Simulation summary

Compound & Symmetry & System & Theory & Lowest optical phonon frequency at Γ (imaginary shown as negative) [cm-1] \\
\hline
ordered Sr₀.₂Ca₀.₈O & C2/m & - & MACE-MPA-0 (machine-learned potential) & 127.8 \\
C4F12O5Sb2 & C2/c & at 4 GPa & PET-MAD-S 1.6+D3(BJ) (machine-learned potential) & 42.61 \\
TaWSe₅ & C2/c & - & PET-OMAD-S (machine-learned potential) & -25.21 \\
ZrAu₅Ag₂ & I4/mmm & - & MACE-MPA-0 (machine-learned potential) & 51.40 \\
Cs₂MoBr₅I & I4mm & - & SevenNet-l3i5 (machine-learned potential) & 25.99 \\
Y₂Al₃ & Cmcm & - & DFT-PBEsol & 74.20 \\
TaNiAgAl & F4̄3m & - & SevenNet-0 (machine-learned potential) & 122.9 \\
Mg₄La₄CdAg₃In₄ & P4̄3m & - & DFT-PBEsol & 27.78 \\
NaMg₄PAs₂ & P4/mmm & - & DFT-PBEsol & -26.32 \\
TiFe₂Al & P4/mmm & -2.25% biaxial strain in the (100) plane, other dimensions held & DFT-PBEsol & 211.7 \\
Ni₆Cu₅Al & Immm & - & PET-OMat-S (machine-learned potential) & 118.7 \\
ZnMn2TiO6 & R3 & - & DFT-PBEsol & 124.5 \\